{"formula": "Ag2BeS4Sn", "sg": "I-4, No. 82", "case": "(1 0 0) face, 14.1 Å slab", "xc": "MS0", "computed lowest direct bandgap [eV]": 1.790}
{"formula": "FeSi2 (iron disilicide)", "sg": "P4/mmm, No. 123", "xc": "PBEsol+DMFT", "largest paramagnetic-state d-shell local moment at long times [μB]": 0.191, "largest instantaneous d-shell magnetic moment [μB]": 1.573}
{"formula": "SbTaTi", "sg": "I4/mmm, No. 139", "xc": "DFT-PBEsol", "remark": "without LO-TO splitting", "highest-frequency Γ mode without LO–TO splitting [cm-1]": 249}
{"formula": "Mg2Y", "sg": "I41/amd", "xc": "DFT-PBEsol", "density of states within about 0.4 eV of the Fermi energy [states/eV per atom]": 1.003, "VRH shear modulus G [GPa]": 16.64, "Young's modulus (Voigt–Reuss–Hill average) [GPa]": 43.78, "C11 [GPa]": 48.16, "C12 [GPa]": 41.75, "C13 [GPa]": 33.73}
{"formula": "O8Se3Te", "sg": "Pm, No. 6", "xc": "r2SCAN+D3(BJ)", "absorption edge at α = 10 μm⁻¹ [eV]": 4.328, "reflectivity R(λ = 589 nm) [%]": 14.19, "real part of the complex refractive index at 589 nm": 2.209, "extinction coefficient at 589 nm": 0.000, "real part of the complex refractive index at 193 nm": 2.207, "extinction coefficient at 193 nm": 1.486}
{"formula": "Ir3RhY2", "sg": "R-3m, No. 166", "xc": "SG4", "density of states within about 0.4 eV of the Fermi energy [states/eV per atom]": 0.747}
{"formula": "Ga3V", "sg": "I4/mmm, No. 139", "xc": "DFT-r2SCAN", "density of states within about 0.2 eV of the Fermi energy [states/eV per atom]": 0.193, "average electron speed at the Fermi level [10⁵ m/s]": 2.159}
{"formula": "Au2CuGaSc4", "sg": "R-3m, No. 166", "xc": "r2SCAN+SOC", "density of states within about 0.2 eV of the Fermi energy [states/eV per atom]": 0.607}
{"formula": "Au6La", "sg": "C2/c, No. 15", "case": "neutral lanthanum vacancy (V_La), Au-rich limit, 28-atom supercell", "xc": "r2SCAN+SOC", "remark": "doubtful: it includes the strain energy of another functional's geometry", "ΔEf [eV]": 1.01}
{"formula": "Pt2CuAl", "sg": "P4/mmm", "case": "Ni substituting for Al, 1 in 8", "xc": "r2SCAN+rVV10", "substitution energy [eV]": 2.49}
{"formula": "YTiAu6", "sg": "Pmm2", "case": "neutral Au vacancy (site 2 of 4), 32-atom cell, from the pure elements", "xc": "MS0", "remark": "doubtful: it includes the strain energy of another functional's geometry", "ΔEf [eV]": 1.29}
{"formula": "BaO9Pb2Sc4", "sg": "R-3m, No. 166", "xc": "MACE-MPA-0+D3(BJ) (machine-learned potential)", "highest zone-center phonon frequency of the computed cell [cm-1]": 711.1}
{"formula": "NbTi2Zn3", "sg": "P4/mmm, No. 123", "case": "(1 1 0) face, 7.9 Å slab", "xc": "DFT-r2SCAN", "work function Φ [eV]": 4.03}
{"formula": "Al3As5BGa", "sg": "R3m, No. 160", "case": "(11-20) face, 5.8 Å slab", "xc": "r2SCAN+D4", "IP [eV]": 4.90}
{"formula": "rutile vanadium dioxide", "case": "(1 0 1) face, 4.8 Å slab", "xc": "WC", "magnetic moment [μB per atom]": 0.33}
{"formula": "Al5PdY", "sg": "P4/mmm, No. 123", "case": "zinc substitutional on palladium (Zn_Pd), substituted fraction x = 1/4", "xc": "DFT-r2SCAN", "density of states within about 0.4 eV of the Fermi energy [states/eV per atom]": 0.292}
{"formula": "AlGa2Sb3", "sg": "Pmm2, No. 25", "case": "neutral aluminum on the gallium site (Al_Ga) (site 2 of 3), vs. pure elements, 24 atoms/cell", "xc": "r2SCAN+D3(BJ)", "remark": "doubtful: it includes the strain energy of another functional's geometry", "ΔEf [eV]": -0.04}
{"formula": "BiBrCa4Te2", "sg": "I4/mmm, No. 139", "case": "(1 0 0) face, 15.7 Å slab", "xc": "rev-vdW-DF2", "IP [eV]": 4.29}
{"formula": "Ag3Al2Sc", "sg": "P63/mmc, No. 194", "case": "hafnium substitutional on scandium (Hf_Sc), substituted fraction x = 1/6", "xc": "r2SCAN+SOC", "density of states within about 0.4 eV of the Fermi energy [states/eV per atom]": 0.405}
{"formula": "InBiSe2", "sg": "R-3m", "case": "(10-10) surface, 11.0 Å film", "xc": "PET-OMat-S (machine-learned potential)", "surface formation energy [J m-2]": 0.32}
{"formula": "high-pressure clinoenstatite (magnesium metasilicate)", "sg": "C2/c, No. 15", "case": "antimony substitutional on silicon (Sb_Si), 25% Sb substitution", "xc": "MS2", "total spin moment ms of the cell [μB]": 1, "highest spin moment of any atom [μB]": 0.208}
{"formula": "I2Se2Zr", "sg": "C2/m, No. 12", "case": "2D sheet, number of layers: 2", "xc": "HSE06+D3", "mean nearest-neighbour (NN) spacing [Å]": 2.649, "vertical distance between the top and bottom atoms [Å]": 11.46, "mean interlayer spacing ⟨d⟩ [Å]": 7.202}
{"formula": "AlGaNi8V2", "sg": "P-1, No. 2", "xc": "BEEF-vdW", "density of states within about 0.4 eV of the Fermi energy [states/eV per atom]": 0.905, "mixing enthalpy with respect to C2/m VNi4Al and C2/m VNi4Ga [meV/atom]": -1.357}
{"formula": "1T-NbS2", "sg": "P-3m1", "case": "Pd substituting for Nb, 1 in 9", "xc": "DFT-r2SCAN", "remark": "doubtful: it includes the strain energy of another functional's geometry", "substitution energy [eV]": 3.31}